Calculated properties

We ran DFT (LDA) on Pt substituting for Ir in VIrAl2 in Fm-3m (1 in 8) (remark: doubtful: it includes the strain energy of another functional's geometry) and found that its ΔE_sub is -0.3 eV.

We ran DFT-PBEsol on a phosphorus dopant on a selenium site in YAgSSe in P21, monoclinic (1 out of 8) and found that its lattice constant a is 4.141 Å, its b-axis lattice constant is 6.515 Å, its c-axis lattice parameter is 6.556 Å, its avg. dopant–NN distance (5 neighbors) is 2.658 Å and its volume change per atom is -0.507 %.

We ran rev-vdW-DF2 on Ge4SSe2Te in Pm, monoclinic and found that its lattice constant a is 4.455 Å, its b-axis lattice constant is 3.920 Å, its c-axis lattice parameter is 11.12 Å and its interaxial angle β in the conventional cell is 90.49 degrees.

When a neutral copper vacancy (site 1 of 3) in Sr2Cu4InGe3 in P-4m2, tetragonal (30-atom host supercell) is calculated with DFT-PBEsol, the average DOS within approximately ±0.4 eV of the Fermi level is 0.454 states/eV per atom.

We ran AM05 on neutral silicon on the niobium site in NbWGeSi3 in P4mm, tetragonal (24-site supercell, all Δμ = 0 relative to the elemental phases) (remark: doubtful: it includes the strain energy of another functional's geometry) and found that its defect formation enthalpy ΔHf is 4.2 eV.

When a (010) film of RuCuO4 (~9 Å thick ({100} of the parent tetragonal lattice), outermost O replaced by S) is calculated with DFT (LDA), the WF is 6.1 eV.

When S substituting for As (next to 4 In) in In7GaP4As4 in Pmm2 (1 in 8) is calculated with DFT (r2SCAN), the lattice constant a is 8.432 Å, the b-axis lattice constant is 8.406 Å, the c-axis lattice parameter is 5.971 Å, the avg. dopant–NN distance (4 neighbors) is 2.649 Å and the volume change per atom is 0.564 %.

We ran vdW-DF2 on a neutral zirconium vacancy (site 3 of 4) in HfZr5N3 in Cmmm, orthorhombic (36-site supercell, all Δμ = 0 relative to the elemental phases) (remark: doubtful: it includes the strain energy of another functional's geometry) and found that its defect formation enthalpy ΔHf is 2.8 eV.

When the (110) surface of TaCuZn2 in P4mm, tetragonal (d_slab = 7.9 Å) is calculated with rev-vdW-DF2, the WF is 4.6 eV.

When a neutral Se vacancy (next to 3 Al) in a sheet of InAlSe3 (45-atom cell) is calculated with BLYP, the calculated largest gap near EF is 0.542 eV and the calculated ε(lowest unoccupied) − ε(highest occupied) is 0.542 eV.

When CeY2Cd9 in Immm, orthorhombic is calculated with PET-OMat-S (machine-learned potential), the transverse sound velocity vt of the polycrystalline aggregate is 1.624 km/s and the Debye temperature from elastic constants is 188.4 K.

When a neutral nitrogen vacancy (site 4 of 4) in Ti5NbC2N4 in P3m1, trigonal (48-site supercell, all Δμ = 0 relative to the elemental phases) is calculated with PET-OMat-S (machine-learned potential), the defect formation enthalpy ΔHf is 2.6 eV.

We ran PET-OMat-S (machine-learned potential) on Y4SiSbTe2 in P2/m and found that its compression modulus is 58 GPa.

When Fe substituting for Si in Cr3Si in Pm-3n (25% Fe) is calculated with hybrid DFT (HSE06), the average DOS within approximately ±0.4 eV of the Fermi level is 0.441 states/eV per atom, the spin polarization near the Fermi level is 6.43 %, the total spin magnetic moment of the cell is 5.085 μB and the largest atomic spin magnetic moment is 3.147 μB.

When MgZr3C2 in P63/mmc is calculated with HSEsol, the average DOS within approximately ±0.4 eV of the Fermi level is 0.411 states/eV per atom.

We ran DFT (r2SCAN) on a (001) film of Rh2Ni3 (around 13 Å thick, {110} surface in the parent cubic setting, substitutional Cu on the outermost Ni sites) (remark: doubtful) and found that its WF is 4.7 eV.

When Ti substituting for Hf (13-fold site) in Hf4RhZn in P4/mmm (1 in 16) is calculated with PET-MAD-S 1.6 (machine-learned potential), the ΔE_sub is 0.1 eV.

We ran hybrid DFT (HSE06) on RuCoCu in P-3m1, trigonal and found that its average DOS within approximately ±0.2 eV of the Fermi level is 0.334 states/eV per atom, its spin polarization near the Fermi level is -18.28 % and its largest atomic spin magnetic moment is 2.119 μB.

When a chlorine dopant on a fluorine site in PdPbF6 in R-3, rhombohedral (1 out of 24) is calculated with SevenNet-0 (machine-learned potential), the ΔE_sub is 1.5 eV.

When the (001) surface of lutetium(III) telluride in Fddd, orthorhombic (d_slab = 12.6 Å) is calculated with DFT (r2SCAN), the electron affinity (EA) is 3.8 eV.

We ran DFT-PBEsol on a lanthanum dopant on a calcium site in CaCu2O3 in Pmmn, orthorhombic (1 out of 8) and found that its average DOS within approximately ±0.4 eV of the Fermi level is 0.312 states/eV per atom.

When the (010) surface of FeBi2SnO6 in P21/c (12.0 Å film) is calculated with DFT-PBEsol (remark: doubtful: the gap is so narrow that the bands may be crossed or inverted), the calculated energy gap is 0.1 eV.

We ran optB88-vdW on neutral barium on the calcium site in BaCaZnIn in F-43m, cubic (32-atom host supercell) and found that its average DOS within approximately ±0.4 eV of the Fermi level is 0.728 states/eV per atom.

When a neutral arsenic vacancy (site 1 of 4) in Ga7AlP4As4 in R3m, rhombohedral (48-atom host supercell) is calculated with DFT (r2SCAN) (remark: doubtful), the calculated largest gap near EF is 0.332 eV.

We ran HSEsol on the (001) surface of strontium monofluorophosphate in P21/c, monoclinic (d_slab = 6.9 Å) and found that its electron affinity (EA) is 1.4 eV.

We ran DFT (r2SCAN) on Al substituting for As (site 2 of 2) in Ca8As5S in I-4 (1 in 10) and found that its average DOS within approximately ±0.4 eV of the Fermi level is 0.049 states/eV per atom.

We ran hybrid DFT (HSE06) on BeCu2Br4 in I-42m, tetragonal and found that its calculated Eg^dir is 3.560 eV and its direction-averaged hole mass mh (harmonic mean) is 1.112 mₑ.

When the (010) surface of TiNb2Mo3 in Amm2, orthorhombic (d_slab = 6.8 Å) is calculated with r2SCAN+D3(BJ), the average DOS within approximately ±0.2 eV of the Fermi level is 1.200 states/eV per atom.

When the (101) surface of MgYSc4 in P4/mmm, tetragonal (d_slab = 9.6 Å) is calculated with MS1 (remark: doubtful: it includes the strain energy of another functional's geometry), the specific surface energy is 1.1 J/m².

When a sheet of AcFBrI is calculated with DFT (r2SCAN) (remark: doubtful), the ionization potential is 7.0 eV.

When Te substituting for Se (site 3 of 4) in Nb2WReSe8 in Pmm2 (1 in 16) is calculated with rVV10 (remark: doubtful: the cells may differ in a second way, such as a distortion that only some of them made, so their differences needn't come from the stated change), the average DOS within approximately ±0.4 eV of the Fermi level is 0.488 states/eV per atom, the total spin magnetic moment of the cell is 0.548 μB and the largest atomic spin magnetic moment is 0.262 μB.

When a cadmium dopant on a ruthenium site in RuAl2 in I4/mmm, tetragonal (1 out of 16) is calculated with PET-OMAD-S (machine-learned potential), the ΔE_sub is 3.3 eV.